Calculated properties

Compound; System; Theory; Effective coordination number of Al; Mean bond length at Al sites [Å]; Effective coordination number of V; Mean bond length at V sites [Å]; Effective coordination number of Mg; Mean bond length at Mg sites [Å]
Mg/V co-substituted AlN in the layered hexagonal phase, kept flat, with cation-site fractions of 25% and 12.5%, respectively; stress-free, one quasi-random Al30Mg12V6N48 cell; r2SCAN+rVV10; 4.6; 1.953; 4.3; 1.886; 4.8; 2.068